DFT results

When TiWO5 (I4mm) (at 20 GPa) is calculated with SevenNet-0 (machine-learned potential), the V/N is 15 Å³/atom.
We ran DFT-PBE on ZrNb3Mo2N6 (P3m1) (+2.4% biaxial strain in the (0001) plane) and found that its V/N is 11 Å³/atom.